Simulation summary

According to DFT (r2SCAN), substitutional S on the Ni sublattice at the Σ7 (321)/[1̄11] STGB in CsCl-type NiAl (solute in place of a boundary-plane Ni atom, 1 per 0.92 nm²) (remark: not checked against measurements; the solute relaxes over 1 Å off that site) has a segregation energy relative to a substitutional site in bulk NiAl (negative = favorable segregation) of -1.62 eV.